First-principles data

- bare monoclinic HfO2(-111), surface Hf atom (bonded to 6 O, and to Cl of the adsorbate; 1.0 Å below the adsorbate-free surface's top heavy atom; one of 2 alike) beside intact adsorbed MoO2Cl2, coverage 0.76 per nm²: r2SCAN ΔSCF on r2SCAN+rVV10 geometries (remark: its lab check passed, but had no case like this; less sure for a transition metal in a compound) core-level Hf 4f7/2 binding-energy shift (relative to the substrate's own line) 0.13 eV, initial-state part of the Hf 4f7/2 shift (relative to the substrate's own line) 0.10 eV, final-state (screening) part of the Hf 4f7/2 shift (relative to the substrate's own line) 0.03 eV